According to HSE06+D3(BJ), Bi2BrCl2I3 (space group P1, #1) has an energy of formation of -0.93 eV per atom.